DFT results

formula	system	method	result
gas-phase ligand exchange between SnCl$_2$ and In(CH$_3$)$_3$ to form Sn(CH$_3$)Cl and In(CH$_3$)$_2$Cl	-	ωB97X-D3(BJ)	Sn-Cl distance (reacting bond in the first reactant) 2.35 Å; Sn-Cl Mayer bond order (reacting bond in the first reactant) 1.01; Hirshfeld charge on the Sn in the first reactant 0.49 e; In-C distance (reacting bond in the second reactant) 2.15 Å; In-C Mayer bond order (reacting bond in the second reactant) 1.03; Hirshfeld charge on the In in the second reactant 0.60 e
protonolysis reaction Sn(CH$_3$)Cl$_3$(g) + HCl(g) → SnCl$_4$(g) + CH$_4$(g)	-	ωB97X-D3(BJ)	Sn-Cl distance (new bond in the first product) 2.27 Å; Sn-Cl Mayer bond order (new bond in the first product) 1.04; Hirshfeld charge on the Sn in the first product 0.56 e; H-C distance (new bond in the second product) 1.10 Å; H-C Mayer bond order (new bond in the second product) 1.00
the transition state of the gas-phase protolysis SnCl4 + CH3C(O)OH → Sn(CH3C(O)O)Cl3 + HCl	singlet path	ωB97X-D3(BJ)	Sn-Cl distance (breaking bond) 3.02 Å; Sn-Cl Mayer bond order (breaking bond) 0.27; H-O distance (breaking bond) 1.68 Å; H-O Mayer bond order (breaking bond) 0.10; Sn-O distance (forming bond) 1.99 Å; Sn-O Mayer bond order (forming bond) 0.77
the gas-phase silylation SnCl4 + Si2Cl6 → Sn(SiCl3)Cl3 + SiCl4	-	ωB97X-D3(BJ)	Sn-Cl distance (reacting bond in the first reactant) 2.28 Å; Sn-Cl Mayer bond order (reacting bond in the first reactant) 1.04; Hirshfeld charge on the Sn in the first reactant 0.56 e; Si-Si distance (reacting bond in the second reactant) 2.31 Å; Si-Si Mayer bond order (reacting bond in the second reactant) 0.90; Hirshfeld charge on the Si at the reaction site in the second reactant 0.24 e